DFT-PBEsol run on Be2Zn3S4Se (I-4m2), +3.6% shear strain between [100] and [001] finished: elastic strain energy = 3.970 meV/atom, stress in shear = 2.002 GPa
DFT (LDA) run on Nb1 Ru1 (Cmmm) finished: density of states within about 0.4 eV of the Fermi energy = 0.981 states/eV per atom